BaSrCaSeO₆ (F4̄3m)
functional: DFT-r2SCAN
powder d_eff: 0.45 pm/V
max. d_SHG (all polarizations parallel): 0.62 pm/V
refractive index n: 1.931
nonlinear optical Miller delta δM: 0.022 pm/V

Ag₅PS₄Cl₂ (Amm2)
functional: DFT-r2SCAN
powder d_eff: 5.72 pm/V
max. d_SHG (all polarizations parallel): 9.45 pm/V
nonlinear optical Miller delta δM: 0.055 pm/V

MgTiIrGa (F4̄3m)
functional: DFT-r2SCAN
powder d_eff: 19.4 pm/V
max. d_SHG (all polarizations parallel): 26.5 pm/V
refractive index n: 4.402
nonlinear optical Miller delta δM: 0.003 pm/V

AgInSiSe₄ (I4̄)
functional: DFT-r2SCAN
powder d_eff: 38.1 pm/V
max. d_SHG (all polarizations parallel): 52.1 pm/V
nonlinear optical Miller delta δM: 0.168 pm/V

AgZn₂BO₄ (I4̄2m)
functional: DFT-r2SCAN
powder d_eff: 5.59 pm/V
max. d_SHG (all polarizations parallel): 7.63 pm/V
nonlinear optical Miller delta δM: 0.155 pm/V

BaSrPdO3 (Imm2)
functional: DFT-r2SCAN
powder d_eff: 9.74 pm/V
max. d_SHG (all polarizations parallel): 17.6 pm/V
nonlinear optical Miller delta δM: 0.115 pm/V

ordered Ba₀.₅Sr₀.₅Ga₂O₄ (Imm2)
functional: DFT-r2SCAN
powder d_eff: 1.07 pm/V
max. d_SHG (all polarizations parallel): 1.98 pm/V
nonlinear optical Miller delta δM: 0.093 pm/V

BaSb₂F₁₂ (P1̄)
functional: r²SCAN+rVV10
powder d_eff: 0.00 pm/V
max. d_SHG (all polarizations parallel): 0.00 pm/V

Sc₃GaO₆ (Cmc2₁)
functional: DFT-r2SCAN
powder d_eff: 1.57 pm/V
max. d_SHG (all polarizations parallel): 2.88 pm/V
nonlinear optical Miller delta δM: 0.041 pm/V

AgScV₂O₇ (C2)
functional: DFT-r2SCAN
powder d_eff: 4.66 pm/V
max. d_SHG (all polarizations parallel): 6.65 pm/V
nonlinear optical Miller delta δM: 0.101 pm/V

Ba₂WO₃F₄ (Cc)
functional: DFT-r2SCAN
powder d_eff: 1.27 pm/V
max. d_SHG (all polarizations parallel): 2.15 pm/V
nonlinear optical Miller delta δM: 0.161 pm/V

Ca₃In₂O₆ (Pmc2₁)
functional: DFT-r2SCAN
powder d_eff: 0.32 pm/V
max. d_SHG (all polarizations parallel): 0.78 pm/V
nonlinear optical Miller delta δM: 0.013 pm/V

okayamalite (Ca₂SiB₂O₇)
functional: DFT-r2SCAN
powder d_eff: 0.19 pm/V
max. d_SHG (all polarizations parallel): 0.26 pm/V
nonlinear optical Miller delta δM: 0.024 pm/V

KAs (P2₁2₁2₁)
functional: DFT-r2SCAN
powder d_eff: 11.7 pm/V
max. d_SHG (all polarizations parallel): 16.0 pm/V
nonlinear optical Miller delta δM: 0.069 pm/V

CaGaO(BO3) (Ccc2)
functional: DFT-r2SCAN
powder d_eff: 0.52 pm/V
max. d_SHG (all polarizations parallel): 0.86 pm/V
nonlinear optical Miller delta δM: 0.105 pm/V

CaBi₂SnO₆ (R3)
functional: DFT-r2SCAN
powder d_eff: 8.01 pm/V
max. d_SHG (all polarizations parallel): 10.9 pm/V
nonlinear optical Miller delta δM: 0.122 pm/V

Na₃Ca₃GaP₄ (P6₃mc)
functional: DFT-r2SCAN
powder d_eff: 15.1 pm/V
max. d_SHG (all polarizations parallel): 24.1 pm/V
nonlinear optical Miller delta δM: 0.081 pm/V

K₂Be₂Si₆O₁₅ (Cmc2₁)
functional: DFT-r2SCAN
powder d_eff: 0.08 pm/V
max. d_SHG (all polarizations parallel): 0.14 pm/V
nonlinear optical Miller delta δM: 0.033 pm/V

ZnInAlTe₃Se (P1)
functional: DFT-r2SCAN
powder d_eff: 51.2 pm/V
max. d_SHG (all polarizations parallel): 85.6 pm/V
nonlinear optical Miller delta δM: 0.166 pm/V

AgCu₂PS₄ (Pmn2₁)
functional: DFT-r2SCAN
powder d_eff: 12.6 pm/V
max. d_SHG (all polarizations parallel): 21.2 pm/V
nonlinear optical Miller delta δM: 0.040 pm/V

CsDySiS₄ (P2₁2₁2₁)
functional: DFT-r2SCAN
powder d_eff: 0.60 pm/V
max. d_SHG (all polarizations parallel): 0.82 pm/V
nonlinear optical Miller delta δM: 0.016 pm/V

half-Heusler ZrPtSn
functional: DFT-r2SCAN
powder d_eff: 45.0 pm/V
max. d_SHG (all polarizations parallel): 61.4 pm/V
refractive index n: 3.949
nonlinear optical Miller delta δM: 0.014 pm/V

Ag₃PO₄ (R3c)
functional: DFT-r2SCAN
powder d_eff: 1.92 pm/V
max. d_SHG (all polarizations parallel): 4.05 pm/V
nonlinear optical Miller delta δM: 0.059 pm/V

AgTaO3 (R3c)
functional: DFT-r2SCAN
powder d_eff: 2.56 pm/V
max. d_SHG (all polarizations parallel): 4.38 pm/V
nonlinear optical Miller delta δM: 0.022 pm/V